Ni₂BaGe₂(102) surface (I4/mmm), NSP calculation by r2SCAN meta-GGA => surface formation energy 0.87 J m⁻²
InCeNSe₂ (R-3m) by r2SCAN meta-GGA => heat of formation -1.27 eV/atom
Mg5SnO4(BO3)2 (P2/m), temperature: 300, mass of: Sn, mass: 219.0 by Boltzmann equation in r2SCAN, with Sn's mass set to 219 => orientation-averaged phonon thermal conductivity at room temperature from the Boltzmann transport equation using r²SCAN and a modified mass for one element 12.21 W m⁻¹ K⁻¹, largest principal value of the r2SCAN BTE lattice thermal conductivity tensor at room temperature with the mass of one element artificially altered 20.66 W m⁻¹ K⁻¹, κ_lat along the lowest-conductivity axis (T = 300 K, BTE, r²SCAN, mass of one atomic species changed) 4.42 W m⁻¹ K⁻¹, r2SCAN-BTE phonon thermal conductivity anisotropy factor (highest/lowest direction) at room temperature after changing the atomic mass of one element 4.67, direction-averaged κL at room temperature without isotope scattering (r2SCAN phonon BTE, modified atomic mass for one element) 12.71 W m⁻¹ K⁻¹, average phonon linewidth-to-frequency ratio at room temperature from the r2SCAN Boltzmann transport equation with the mass of one element modified 1.40 %
AlHgSbTe (Pmn2₁) by HSE06 hybrid DFT => theoretical Eg 1.14 eV